First-principles data

Compound, System, Theory, Remark, Result
In-Zn-O in the amorphous phase (In:Zn at. ratio 2:1), "Zn atom (bonded to 4 O; 2.98 Å from the defect) at interstitial H (charge +1; as a hydroxyl; nearest metals Zn at 2.4 Å, Zn at 2.6 Å, In at 2.7 Å, In at 2.9 Å and In at 2.9 Å)", LAK on r²SCAN geometries, such values missed their lab check; a learned potential made the glass, ⁶⁷Zn C_Q -23.6 MHz
amorphous In-Zn oxide (In:Zn = 1:3), "Zn atom (bonded to 4 O at 1.92 to 2.00 Å), defect-free, quenched sample 5", HSE06 on r²SCAN geometries, such values missed their lab check; a learned potential made the glass, ⁶⁷Zn C_Q -15.5 MHz
Ga-Zn-O in the amorphous phase (Ga:Zn at. ratio 5:1), "Zn atom (bonded to 4 O and 1 H; to 5 O without the defect; 2.03 Å from the defect) at an O vacancy holding one H (charge +1; as H on metal; the missing O was bonded to 2 Ga and 1 Zn; nearest metals Ga at 1.7 Å, Zn at 2.0 Å, Ga at 2.5 Å, Ga at 2.8 Å and Ga at 3.2 Å)", r2SCAN, such values missed their lab check; a learned potential made the glass, ⁶⁷Zn C_Q 22.1 MHz; EFG asymmetry parameter η 0.28
In-Zn-O in the amorphous phase (In:Zn at. ratio 1:2), "Zn atom (bonded to 5 O; to 4 O without the defect; 3.99 Å from the defect) at an O vacancy with one H 2.9 Å away (charge -1; as H on metal; the missing O was bonded to 1 In and 3 Zn; the metals nearest to the vacant site are Zn at 1.5 Å, Zn at 1.6 Å, Zn at 1.9 Å, In at 2.7 Å and In at 2.9 Å)", LAK on r²SCAN geometries, "such values missed their lab check; a learned potential made the glass; metals trap two of the electrons, and in HSE06 such forms are almost never as stable as charge +1", ⁶⁷Zn C_Q -21.5 MHz